DFT results

InGaZnO₄ (amorphous), O atom (neighbours Ga at 1.84 Å (which has 4 O), In at 2.09 Å (5 O), In at 2.13 Å (4 O); 2.38 Å from the defect) at an O vacancy (charge +1; the missing O was bonded to 2 In, 1 Ga and 1 Zn; nearest metals In at 1.8 Å, In at 2.1 Å, Ga at 2.1 Å, Zn at 2.7 Å and In at 3.1 Å)
functional: r2SCAN meta-GGA
remark: not checked against measurements; a learned potential made the glass
¹⁷O isotropic hfcc: -67.0 MHz
smallest-magnitude ¹⁷O A-tensor principal component: -52.0 MHz
¹⁷O hyperfine tensor eigenvalue of second-largest magnitude: -52.0 MHz
largest-magnitude principal component of the oxygen-17 hyperfine interaction: -97.0 MHz